{"compound": "Ag₂CuPt₃", "space_group": "P3̄m1", "system": "+2% [112̄0] uniaxial strain", "method": "PBEsol", "lowest Γ-point phonon frequency excluding acoustic modes (imaginary reported as negative) [1/cm]": 34.55}